First-principles data

Fe3Co5 in P4mm, tetragonal / r²SCAN / lattice constant a: 2.819 Å / lattice constant c: 11.36 Å
K3BAs2 in C2/c, monoclinic, S at the As position (S_As), sublattice concentration 1/8 / HSE / lattice constant a: 9.521 Å / lattice constant b: 9.212 Å / lattice constant c: 9.182 Å / mean distance from the doped site to its nearest neighbour: 1.793 Å / change in volume per atom: -1.143 %
Pt4Cu2Al9 in P3m1, trigonal, Ga at the Al position (Ga_Al) (site 6 of 9), sublattice concentration 1/27 / r²SCAN / lattice constant a: 4.208 Å / lattice constant c: 15.26 Å / mean distance from the doped site to its 11 nearest neighbours: 2.790 Å / change in volume per atom: 0.050 %
HfW2C2 in R-3m, rhombohedral, Si at the C position (Si_C), sublattice concentration 1/14 / r²SCAN / lattice constant a: 3.159 Å / lattice constant c: 22.16 Å / mean distance from the doped site to its 6 nearest neighbours: 2.563 Å / change in volume per atom: 3.487 %
Ba2Ir3AgSn4 in C222, orthorhombic, Al at the Sn position (Al_Sn) (site 1 of 3), sublattice concentration 1/12 / r²SCAN / lattice constant a: 6.633 Å / lattice constant b: 6.626 Å / lattice constant c: 10.83 Å / mean distance from the doped site to its 4 nearest neighbours: 2.600 Å / change in volume per atom: -1.092 %
Ba3Hf2ZrO9 in P-3m1, trigonal, S at the O position (S_O) (next to 1 Hf and 1 Zr), sublattice concentration 1/18 / r²SCAN / lattice constant a: 5.973 Å / lattice constant c: 7.338 Å / mean distance from the doped site to its 2 nearest neighbours: 2.472 Å / change in volume per atom: 3.519 %
AgAsO3 in R-3, rhombohedral, Li at the Ag position (Li_Ag), sublattice concentration 1/8 / r²SCAN / lattice constant a: 4.893 Å / lattice constant c: 17.14 Å / mean distance from the doped site to its 3 nearest neighbours: 1.908 Å / change in volume per atom: -0.608 %
SrLa2ZrO6 in R3, N substituting for O (next to 1 Zr), 4.17% N / HSE / lattice constant a: 6.017 Å / lattice constant c: 15.37 Å / mean distance from the doped site to its nearest neighbour: 2.194 Å / change in volume per atom: 0.628 %
MoCo3 in I4/mmm, Fe substituting for Co (site 1 of 2), 6.67% Fe / r²SCAN / lattice constant a: 3.615 Å / lattice constant c: 7.068 Å / mean distance from the doped site to its 12 nearest neighbours: 2.553 Å / change in volume per atom: 0.610 %
Cu2OCl2 in Fddd, orthorhombic, S at the Cl position (S_Cl), 12.5% S-doped / r²SCAN / lattice constant a: 7.805 Å / lattice constant b: 9.372 Å / lattice constant c: 9.828 Å / mean distance from the doped site to its 2 nearest neighbours: 2.156 Å / change in volume per atom: 1.008 %
tristrontium aluminate in I4/mmm, tetragonal, S at the O position (S_O) (next to 2 Al), sublattice concentration 1/24 / HSE / lattice constant a: 3.800 Å / lattice constant c: 20.32 Å / mean distance from the doped site to its 2 nearest neighbours: 2.218 Å / change in volume per atom: 3.833 %
niobium(V) oxide in P-1, triclinic, Ni at the Nb position (Ni_Nb), sublattice concentration 1/8 / r²SCAN / lattice constant a: 3.848 Å / lattice constant b: 3.958 Å / lattice constant c: 6.631 Å / mean distance from the doped site to its 6 nearest neighbours: 1.896 Å / change in volume per atom: -1.686 %
beryllium telluride in F-43m, cubic, S at the Te position (S_Te), 12.5% S-doped / HSE / lattice constant a: 5.539 Å / mean distance from the doped site to its 4 nearest neighbours: 2.221 Å / change in volume per atom: -4.777 %
FeCo in Pmma, orthorhombic / GGA-PBEsol / lattice constant a: 3.902 Å / lattice constant b: 2.426 Å / lattice constant c: 4.246 Å / density: 9.486 g/cm³ / mean distance to the nearest neighbour: 2.400 Å / mean distance from Fe to its 12 nearest neighbours: 2.422 Å [lab value: FeCo (phase not stated): density = 8031 kg/m³]
alpha-As2Te3 in C2/m, Cd substituting for Te (site 3 of 3), 1 in 18 / r²SCAN+rVV10 / lattice constant a: 14.29 Å / lattice constant b: 4.057 Å / lattice constant c: 10.03 Å / mean distance from the doped site to its 3 nearest neighbours: 2.895 Å / change in volume per atom: -1.384 %
Sr3SbBr3 in Pm-3m, cubic, Bi at the Sb position (Bi_Sb), sublattice concentration 1/4 / r²SCAN / lattice constant a: 6.445 Å / mean distance from the doped site to its 6 nearest neighbours: 3.240 Å / change in volume per atom: 0.496 %
Ti5Sn3 in P63/mcm, hexagonal, Sb at the Sn position (Sb_Sn), sublattice concentration 1/12 / r²SCAN / lattice constant a: 8.041 Å / lattice constant c: 5.424 Å / mean distance from the doped site to its 11 nearest neighbours: 2.916 Å / change in volume per atom: -0.066 %
Sr2LaTaO6 in P21/c / r²SCAN / lattice constant a: 5.887 Å / lattice constant b: 6.071 Å / lattice constant c: 10.25 Å
yttrium disilicide in P6/mmm, hexagonal, As at the Si position (As_Si), 12.5% As-doped / r²SCAN / lattice constant a: 4.064 Å / lattice constant c: 3.965 Å / mean distance from the doped site to its 3 nearest neighbours: 2.513 Å / change in volume per atom: 2.687 %
LiH2AsOF6 in Imma / r²SCAN / lattice constant a: 7.408 Å / lattice constant b: 10.49 Å / lattice constant c: 6.132 Å
Ga8PGeAs5Sb in P1, triclinic, pair in the far arrangement / r²SCAN / lattice constant a: 8.014 Å / lattice constant b: 8.023 Å / lattice constant c: 13.49 Å / shortest distance between the two Ge atoms: 6.963 Å
Rb2PtTe2 in Immm, orthorhombic / r²SCAN / lattice constant a: 4.018 Å / lattice constant b: 8.178 Å / lattice constant c: 10.77 Å / density: 5.830 g/cm³ / mean distance to the nearest neighbour: 3.055 Å / shortest distance between two atoms: 2.661 Å
La2Rh3Ni in R-3m, rhombohedral, Co at the Rh position (Co_Rh), sublattice concentration 1/12 / r²SCAN / lattice constant a: 5.454 Å / lattice constant c: 12.51 Å / mean distance from the doped site to its 12 nearest neighbours: 2.861 Å / change in volume per atom: -0.981 %
W in Pm-3n / r²SCAN / lattice constant a: 5.060 Å / density: 18.85 g/cm³ / mean distance to the nearest neighbour: 2.605 Å / mean distance from W to its 12 nearest neighbours: 2.892 Å [lab value: a = 5.048 Å (β), density = 19 g/cm³ (β (A15))]